Computed values

Q: What does PET-MAD-S 1.6 (machine-learned potential) give for a (001)-oriented HfTa2Si6 surface (C222) (19.9 Å film)?
A: The surface energy is 2.28 J/m2.

Q: What does PBEsol give for Sb substituting for Sn in Mg2SnGeO6 (R3) (1 in 4)?
A: The net spin moment of the cell is 0.926 μB and the largest spin moment on one atom is 0.127 μB.

Task: estimate the r²SCAN result for P_C (next to 4 Si) in SnSi3C2Ge2 (R3m) (25% P).
Answer: density of states within about 0.4 eV of the Fermi level 0.165 states/eV per atom

Task: estimate the PBE result for Al_P^0 (site 1 of 3) in ordered AlP0.75As0.25 (R3m) (32-atom cell, from the pure elements).
Answer: defect formation energy 3.92 eV

Q: What does HSE06 give for the (11-20) surface of MgZnO2 (P3m1) (4.9 Å film)?
A: The calculated band gap is 3.86 eV.
As measured, Mg0.5Zn0.5O (alloy) has a band gap of 4.5 eV (film).

Q: What does PBEsol give for Ge_i^0 in Sn2GeSiO8 (C2) (24-atom cell)?
A: The largest shift of a host atom is 0.786 Å.

Task: estimate the r²SCAN result for a (11-20)-oriented RuPt surface (P-6m2) (5.5 Å film).
Answer: density of states within about 0.2 eV of the Fermi level 1.593 states/eV per atom

Q: What does LDA give for a neutral V-on-Ta antisite in TaVC (P3m1) (27-atom cell)?
A: The density of states within about 0.4 eV of the Fermi level is 0.561 states/eV per atom.